Computed values

- a single B adatom on bare ZrN(100): r²SCAN+rVV10 (remark: the program warned about an electronic state) shortest interatomic distance to N at the equilibrium adsorption site (lowest in energy) 1.43 Å, perpendicular height over the clean surface's highest atom, in the most favorable site 1.17 Å, Bader charge at the most stable site -0.07 e, magnitude of the adatom's Hirshfeld magnetic moment (spin only) at the lowest-energy site 0.00 μB